Within BLYP, TaMnIrAl [F4̄3m] is found to have a G_VRH of 106.3 GPa, an isotropic Young's modulus in the Voigt–Reuss–Hill (VRH) scheme of 273.6 GPa, a C11 of 351.0 GPa, a C12 of 146.0 GPa, a C44 of 108.8 GPa and a Poisson's ratio (Hill) of 0.287.

Within SevenNet-l3i5 (machine-learned potential), InFeVBr6 [P312] (remark: not the ground state) is found to have a G_VRH of 7.76 GPa, an isotropic Young's modulus in the Voigt–Reuss–Hill (VRH) scheme of 20.52 GPa, a C11 of 41.62 GPa, a C12 of 19.46 GPa, a C13 of 10.69 GPa and a C33 of 21.71 GPa.

CdBe₃SeTe₃ [Amm2] was studied in PET-OMat-S+D3(BJ) (machine-learned potential), where its G_VRH equals 27.95 GPa, its isotropic Young's modulus in the Voigt–Reuss–Hill (VRH) scheme equals 72.09 GPa, its Poisson's ratio (Hill) equals 0.290, its polycrystalline longitudinal sound velocity equals 4.205 km/s, its transverse acoustic velocity v_T in polycrystalline form equals 2.288 km/s and its Debye characteristic temperature from elastic data equals 265.8 K.

Within PET-OMAD-S (machine-learned potential), Li₆YLuSb₄ [C2/m] is found to have a G_VRH of 29.28 GPa, an isotropic Young's modulus in the Voigt–Reuss–Hill (VRH) scheme of 72.24 GPa, a Poisson's ratio (Hill) of 0.234, a polycrystalline longitudinal sound velocity of 3.961 km/s, a transverse acoustic velocity v_T in polycrystalline form of 2.335 km/s and a Debye characteristic temperature from elastic data of 281.8 K.

K2SnHfSe4 [P2/m] was studied in DFT (PBEsol), where its G_VRH equals 24.24 GPa, its isotropic Young's modulus in the Voigt–Reuss–Hill (VRH) scheme equals 59.93 GPa, its Poisson's ratio (Hill) equals 0.236, its polycrystalline longitudinal sound velocity equals 3.656 km/s, its transverse acoustic velocity v_T in polycrystalline form equals 2.148 km/s and its Debye characteristic temperature from elastic data equals 235.4 K.

Lu2TeS [R3m] was studied in PET-MAD-S 1.6 (machine-learned potential), where its G_VRH equals 51.31 GPa, its isotropic Young's modulus in the Voigt–Reuss–Hill (VRH) scheme equals 127.7 GPa, its C11 equals 136.1 GPa, its C12 equals 41.98 GPa, its C13 equals 62.47 GPa and its C33 equals 150.2 GPa.

TiNb₂Cr [P4/mmm] was studied in MACE-MPA-0 (machine-learned potential) (remark: doubtful: the cell is unstable against strain in DFT), where its G_VRH equals 17.15 GPa, its isotropic Young's modulus in the Voigt–Reuss–Hill (VRH) scheme equals 49.59 GPa, its C11 equals 258.1 GPa, its C12 equals 109.2 GPa, its C13 equals 106.5 GPa and its C33 equals 210.6 GPa.

Cd₂MgS₂Te [Imm2] was studied in PET-OMat-S+D3(BJ) (machine-learned potential), where its G_VRH equals 13.91 GPa, its isotropic Young's modulus in the Voigt–Reuss–Hill (VRH) scheme equals 38.24 GPa, its Poisson's ratio (Hill) equals 0.374, its polycrystalline longitudinal sound velocity equals 3.932 km/s, its transverse acoustic velocity v_T in polycrystalline form equals 1.761 km/s and its Debye characteristic temperature from elastic data equals 196.7 K.